First-principles data

compound, space group, system, method, calculated bandgap [eV]
NO2 (nitrogen dioxide), "P-1, triclinic", under 8 GPa pressure, HSE06+D3, 3.71